Simulation summary

## orthorhombic Cu$_{2}$ZnSiTe$_{4}$ (Pmm2, no. 25), temperature: 600, doping: 20
scattering in proportion to the density of states in r²SCAN with spin-orbit coupling results
n-type Seebeck coefficient S (n = 10²⁰ cm⁻³, T = 600 K, scattering rate ∝ DOS): -36 μV/K
thermoelectric power for 10²⁰ holes/cm³ at 600 K in the DOS scattering model: -22 μV/K

## trigonal InGeTe (P$\bar{3}$m1, no. 164), temperature: 600, doping: 20
scattering in proportion to the density of states in r²SCAN with spin-orbit coupling results
n-type Seebeck coefficient S (n = 10²⁰ cm⁻³, T = 600 K, scattering rate ∝ DOS): 6 μV/K
thermoelectric power for 10²⁰ holes/cm³ at 600 K in the DOS scattering model: 33 μV/K

## trigonal SrBeAsH (P3m1, no. 156), temperature: 600, doping: 20
scattering in proportion to the density of states in r²SCAN with spin-orbit coupling results
n-type Seebeck coefficient S (n = 10²⁰ cm⁻³, T = 600 K, scattering rate ∝ DOS): -213 μV/K
thermoelectric power for 10²⁰ holes/cm³ at 600 K in the DOS scattering model: 116 μV/K

## wurtzite copper hydride
Boltzmann transport with scattering in proportion to the density of states (r²SCAN's bands fitted to HSE06's, with spin-orbit coupling) results
n-type Seebeck coefficient S (n = 10²⁰ cm⁻³, T = 600 K, scattering rate ∝ DOS): -146 μV/K
thermoelectric power for 10²⁰ holes/cm³ at 600 K in the DOS scattering model: 178 μV/K